| Crystal | Symmetry | Case | Theory | Remark | Result |
|---|---|---|---|---|---|
| Bi<sub>2</sub>O<sub>2</sub>Te | I4/mmm | - | PBEsol | - | density of states within about 0.2 eV of the Fermi energy 0.044 states/eV per atom |
| CrB<sub>4</sub>(110) surface | Immm | t<sub>film</sub> = 7.3 Å | LDA | - | density of states within about 0.2 eV of the Fermi energy 0.391 states/eV per atom |
| CaN2 | I4/mmm | (100) surface, 9.0 Å film | PBEsol | - | density of states within about 0.2 eV of the Fermi energy 0.582 states/eV per atom |
| ordered Ba<sub>0.5</sub>Ca<sub>0.5</sub>Ga<sub>2</sub>P<sub>2</sub>(11-20) surface | P-3m1 | t<sub>film</sub> = 5.9 Å | PBE | - | density of states within about 0.2 eV of the Fermi energy 0.399 states/eV per atom |
| ordered Sn<sub>0.5</sub>Ge<sub>0.5</sub>(0001) surface | R-3m | 21.2 Å film with H-terminated surfaces | PBE+D3 | doubtful | density of states within about 0.2 eV of the Fermi energy 0.026 states/eV per atom |
| Mo2CoNi | Pmmm | (110) surface, 6.5 Å film | PBEsol | - | density of states within about 0.2 eV of the Fermi energy 1.357 states/eV per atom |
| 2H-Au(0001) surface | - | t<sub>film</sub> = 21.9 Å | r2SCAN | - | density of states within about 0.2 eV of the Fermi energy 0.294 states/eV per atom |
| hexagonal close-packed Mg(0001) surface | - | t<sub>film</sub> = 15.5 Å | PBE | - | density of states within about 0.2 eV of the Fermi energy 0.420 states/eV per atom |
| CrMoCN | P3m1 | - | vdW-DF-cx | doubtful | density of states within about 0.2 eV of the Fermi energy 0.490 states/eV per atom; avg. Fermi velocity v<sub>F</sub> 4.126 10⁵ m/s |
| TiGeSi | Fdd2 | (010) surface, 6.4 Å film | PBE | - | density of states within about 0.2 eV of the Fermi energy 0.949 states/eV per atom |
| MoGe(10-10) surface | P6/mmm | t<sub>film</sub> = 6.2 Å | PBEsol | - | density of states within about 0.2 eV of the Fermi energy 0.763 states/eV per atom |
| NbW<sub>2</sub>(10-10) surface | P-3m1 | t<sub>film</sub> = 11.7 Å | PBEsol | - | density of states within about 0.2 eV of the Fermi energy 0.632 states/eV per atom |